DFT results

When Sn0.64Ga0.2Si0.16O1.9 glass is calculated with r2SCAN with HSE06's shift (remark: a learned potential made the glass), the calculated Tauc gap is 2.657 eV and the refractive index at 633 nm is 1.951. We ran r2SCAN with HSE06's shift on SiBOxNy glass (Si:B = 84:16, O:N = 79:21) (remark: a learned potential made the glass) and found that its calculated Tauc gap is 5.793 eV and its refractive index at 633 nm is 1.551. We ran r2SCAN with HSE06's shift on Bi0.53Ga0.21Ta0.18Pb0.08O1.64 glass (remark: a learned potential made the glass) and found that its calculated Tauc gap is 3.724 eV and its refractive index at 633 nm is 2.257. When As0.29Te0.56Se0.15 glass is calculated with r2SCAN with HSE06's shift (remark: a learned potential made the glass; this method failed a lab check: Tauc gap, between like materials), the calculated Tauc gap is 0.734 eV. When Si0.56B0.32Mg0.12O1.72 glass is calculated with r2SCAN with HSE06's shift (remark: a learned potential made the glass), the calculated Tauc gap is 7.231 eV and the refractive index at 633 nm is 1.502. When non-crystalline 50Y2O3–34Ta2O5–16Al2O3 (mol%) is calculated with r2SCAN with HSE06's shift (remark: a learned potential made the glass), the calculated Tauc gap is 5.062 eV and the refractive index at 633 nm is 2.009. When Al0.53Y0.24Hf0.23O1.615 glass is calculated with r2SCAN with HSE06's shift (remark: a learned potential made the glass), the calculated Tauc gap is 5.774 eV and the refractive index at 633 nm is 1.856. When amorphous Ge29Se38Te33 is calculated with r2SCAN with HSE06's shift (remark: a learned potential made the glass; this method failed a lab check: Tauc gap, between like materials), the calculated Tauc gap is 0.932 eV. We ran r2SCAN with HSE06's shift on Hf0.52Mg0.48O1.52 glass (remark: a learned potential made the glass) and found that its calculated Tauc gap is 5.510 eV and its refractive index at 633 nm is 1.939. We ran r2SCAN with HSE06's shift on non-crystalline 41.4GeO2–31HfO2–14.9Ta2O5–12.6SiO2 (mol%) (remark: a learned potential made the glass) and found that its calculated Tauc gap is 5.212 eV and its refractive index at 633 nm is 1.864. When As–Se glass (20 at.% As and 80 at.% Se) is calculated with r2SCAN with HSE06's shift (remark: a learned potential made the glass; this method failed a lab check: Tauc gap, between like materials), the calculated Tauc gap is 1.523 eV. We ran r2SCAN with HSE06's shift on Ge0.32As0.28Se0.4 glass (remark: a learned potential made the glass; this method failed a lab check: Tauc gap, between like materials) and found that its calculated Tauc gap is 1.112 eV.